First-principles data

At the DFT (PBEsol) level, MgLa6Ga [P4/mmm] shows a density of states within about 0.2 eV of the Fermi level of 1.282 states/eV per atom.
According to r2SCAN meta-GGA, cristobalite-like boron orthophosphate has a formation energy of -2.5 eV/atom.